DFT results

Zr4Au4AlGa3 (P-43m, no. 215) by DFT (r2SCAN) → optical reflectivity at a wavelength of 589 nm 52.72 %, index of refraction at 589 nm 5.327, 589 nm extinction coefficient 2.245, 193 nm extinction coefficient 2.045
La2Ni4InSi3 (P-4m2, no. 115) by TASK → optical reflectivity at a wavelength of 589 nm 48.65 %, index of refraction at 589 nm 2.472, 589 nm extinction coefficient 2.684, index of refraction at 193 nm 1.752, 193 nm extinction coefficient 1.970
3R-NbS2 (R3m) by MN15-L → optical reflectivity at a wavelength of 589 nm 24.78 %, index of refraction at 589 nm 2.947, 589 nm extinction coefficient 0.302, index of refraction at 193 nm 2.096, 193 nm extinction coefficient 2.248
CaCu2As2 (P4/nmm) by DFT-LDA → optical reflectivity at a wavelength of 589 nm 43.01 %, index of refraction at 589 nm 3.479, index of refraction at 193 nm 1.759, 193 nm extinction coefficient 2.174
Pt3Ni3GeSi2 (I-4m2), at 6 GPa by DFT (PBEsol) → optical reflectivity at a wavelength of 589 nm 59.79 %, index of refraction at 589 nm 2.291, 589 nm extinction coefficient 3.458, index of refraction at 193 nm 1.655, 193 nm extinction coefficient 1.705
SrNbF6 (Fm-3m, no. 225), -3.6% axial strain along [110] at fixed cross-section by DFT (r2SCAN) → optical reflectivity at a wavelength of 589 nm 2.760 %, index of refraction at 589 nm 1.398, 589 nm extinction coefficient 0.003, index of refraction at 193 nm 1.697, 193 nm extinction coefficient 0.006
Cr2B (I4/mcm) by DFT (r2SCAN) → optical reflectivity at a wavelength of 589 nm 60.32 %, index of refraction at 589 nm 3.586, index of refraction at 193 nm 1.328, 193 nm extinction coefficient 2.507
Ag2HgSnS2Se2 (C2, no. 5) by DFT (PBEsol) → optical reflectivity at a wavelength of 589 nm 27.59 %, index of refraction at 589 nm 2.792, 589 nm extinction coefficient 1.022, index of refraction at 193 nm 1.944, 193 nm extinction coefficient 1.795